First-principles data

CaAg2TeS4 in Imma by hybrid DFT (HSE06) => calculated band gap 0.29 eV
orthorhombic RhSe in Cmcm by hybrid DFT (HSE06) => calculated band gap 0.00 eV